Simulation summary

reaction MoOCl4(g) + 3/2 N2H4(g) → Mo(s) + 3/2 N2(g) + 4 HCl(g) + H2O(g) by CCSD(T) with measured sublimation enthalpies => heat of reaction at 298 K (ΔH) -2.38 eV
low-density amorphous InGaZnO₄ (5.24 g/cm³), Ga atom (bonded to 4 O; 3.16 Å from the defect) at interstitial H (charge -1; as a hydroxyl; nearest metals Ga at 2.4 Å, Zn at 2.8 Å, In at 2.9 Å, Ga at 3.0 Å and Ga at 3.2 Å) by r²SCAN (remark: not checked against measurements; a learned potential made the glass; it may ionize in a larger cell; metals trap two of the electrons, and in HSE06 such forms are almost never as stable as charge +1; includes a lasting rearrangement of the glass; without the cell's charged background, about 0.2 eV higher per unit of positive charge; with the core hole its sign may differ) => initial-state chemical shift of the Ga 1s binding energy from its mean in the defect-free film -0.15 eV, initial-state ΔBE(Ga 1s) vs. the same atom without the defect 0.09 eV
SiO₂(101) (α-cristobalite, single SiOH: 4.9 nm⁻²), C atom (in C3H9O3Si; bonded to 3 H and Si; one of 2 alike) of the adsorbed product of the step O-SiMe3* + O3 → O-SiMe2(CH2-OOOH)* (earlier: SiMe3(NMe2) binds at O-H and loses NMe2 as HNMe2), adsorption density 0.61 nm⁻² by PBEsol ΔSCF on r²SCAN+rVV10 geometries (remark: not checked against measurements; the product may have lower forms) => C 1s core-level shift relative to C bonded to 3 H and one Si in gas-phase SiMe3(NMe2) -0.06 eV
bare Ru(0001), reaction Ru(EtCp)2 → C14H17Ru* + H* (by C-H scission; Ru(EtCp)2 = bis(ethylcyclopentadienyl)ruthenium) at a full inhibitor layer of benzaldehyde (bound by benzaldehyde → C7H5O* + ½ H2; 2.5 per nm²), 1.57 nm² cell, gas at 10 Pa by transition-state theory on rev-vdW-DF2//r²SCAN+rVV10 (remark: not checked against measurements; the inhibitors move aside, over an unknown barrier; with estimated vibrations) => activation energy of the reaction from the adsorbed state, from the local Arrhenius slope at 250 °C 1.82 eV, log10 of the first-order rate constant for reaction of the adsorbed species, in s⁻¹, at 250 °C -4.7, base-10 logarithm of the reverse rate coefficient in s⁻¹ at 250 °C 11.3, base-10 logarithm of the reactive sticking coefficient, 250 °C -15.4
Si-I, Te–C defect pair (Te_Si–Cᵢ), q = +2 by r²SCAN (remark: such values missed their lab check; one k-point can split like atoms by about 0.3 eV; the frozen core may make Si's shifts 10 to 20% too large) => initial-state Si 2p core-level binding energy shift relative to the pristine crystal for an atom 4.8 Å from the defect center 0.38 eV, initial-state Si 2p core-level binding energy shift relative to the pristine crystal for an atom 5.0 Å from the defect center 0.36 eV, initial-state Si 2p core-level binding energy shift relative to the pristine crystal for an atom 5.5 Å from the defect center 0.61 eV
Mg in place of one Co atom in the top plane of the ferromagnetic Co(0001) surface, relaxed Mg position: off-site by BEEF-vdW on rescaled rev-vdW-DF2 geometries (remark: the same calculation in rev-vdW-DF2 missed its lab check on pure metals) => formation energy of substitutional Mg on the Co site, referenced to solid Mg and ferromagnetic solid Co -0.38 eV, energy of the impurity at this site relative to the same kind of site 4.0 Å deep (negative means more stable here) -1.11 eV
MgCp2 adsorbed on amorphous Al2O3 with 7.2 OH per nm², associative (non-dissociative) adsorption at 0.90 nm⁻² by ωB97M-V//r²SCAN+rVV10 (remark: not checked against measurements; partly dissociated, with a bond stretched by over 18%; one small patch, and a learned potential made the glass; the surface is metastable, as it has a lower form; a bond of the surface opens) => adsorbate binding energy E_b (more negative = stronger binding) -1.78 eV
bare amorphous HfO2, tetrakis(dimethylamido)hafnium adsorbed, 1.19 nm² cell by optB88-vdW//r²SCAN+rVV10 (remark: not checked against measurements; one patch of a glass that a learned potential made; the adsorbed molecule has a nearly broken bond) => molecular adsorption energy (negative if bound) -3.69 eV